Computed values

Hf2TiCN2 in Pm, no. 6 by DFT-PBEsol -> mean distance from the Ti site to its 6 nearest neighbours 2.212 Å
TiSi3O8 in C2/m, no. 12 by DFT-r2SCAN -> mean distance from the Ti site to its 6 nearest neighbours 1.928 Å
AgTiS2 in C2/m, no. 12 by DFT-PBEsol -> mean distance from the Ti site to its 6 nearest neighbours 2.407 Å
Ti4SSeTe6 in Pm, no. 6 by rev-vdW-DF2 -> mean distance from the Ti site to its 6 nearest neighbours 2.721 Å
W2Ti2STe7 in Cm by rev-vdW-DF2 -> mean distance from the Ti site to its 6 nearest neighbours 2.743 Å
Ti2Sn2S5Se3 in Pm, no. 6 by r²SCAN+D3(BJ) -> mean distance from the Ti site to its 6 nearest neighbours 2.500 Å
Ta2Ti2S5Se3 in Pm, no. 6 by PBE+D3(BJ) -> mean distance from the Ti site to its 6 nearest neighbours 2.488 Å
CsRbTiBr3I3 in C2, no. 5 by DFT-PBEsol -> mean distance from the Ti site to its 6 nearest neighbours 2.624 Å
TiGeO4 in P2_1/c, no. 14 by DFT-PBE -> mean distance from the Ti site to its 6 nearest neighbours 1.973 Å
W2Ti2S7Se in Pm, no. 6 by PBE+D3(BJ) -> mean distance from the Ti site to its 6 nearest neighbours 2.436 Å
HfTiSe4 in Pc, no. 7 by DFT-PBEsol -> mean distance from the Ti site to its 6 nearest neighbours 2.548 Å
TiWO5 in Pm, no. 6 by DFT-r2SCAN -> mean distance from the Ti site to its 6 nearest neighbours 2.001 Å